## Cs$_4$Be$_3$O$_5$ [C2/c]
r2SCAN results
volume: 18.7 Å3/atom

## V$_4$CrGa [C2/m]
r2SCAN results
closest V–V contact distance: 2.52 angstrom
nearest-neighbour V–Cr distance: 2.55 angstrom
nearest-neighbour Cr–Ga distance: 2.60 angstrom

## Nb$_2$RhPd [P4/mmm]
r2SCAN results
average volume of niobium atoms by Bader partitioning: 14.0 Å3
average volume of rhodium atoms by Bader partitioning: 17.3 Å3
average volume of palladium atoms by Bader partitioning: 18.1 Å3

## C$_9$H$_8$N$_3$O$_5$SV [P2$_1$/m]
r2SCAN+rVV10 results
m$_h$* along b: 2.4 m₀
effective mass of holes along c*: 2.6 m₀
m$_h$* along a: 21 m₀

## BaLaAl$_2$Ge$_2$ [P$\bar{3}$m1]
r2SCAN results
real part of the relative permittivity at 633 nm: 9.5
imaginary relative permittivity (2nk) at 633 nm: 15

## Cs$_3$NbPo$_4$ [I$\bar{4}$3m]
r2SCAN+rVV10 results
average electron effective mass: 0.96 m₀

## Cs2Rb2RhO4 [C2/m]
r2SCAN results
O 2p orbital occupancy per atom: 5.1
barycentre of the filled part of the O 2p band referenced to the valence band edge E$_v$: -1.98 eV

## Rb3NaIrO4 [C2/c]
r2SCAN results
Rb 4p orbital occupancy per atom: 5.9
barycentre of the filled part of the Rb 4p band referenced to the valence band edge E$_v$: -11.12 eV
Ir 5d orbital occupancy per atom: 6.7
barycentre of the filled part of the Ir 5d band referenced to the valence band edge E$_v$: -3.72 eV
O 2p orbital occupancy per atom: 5.1
barycentre of the filled part of the O 2p band referenced to the valence band edge E$_v$: -2.83 eV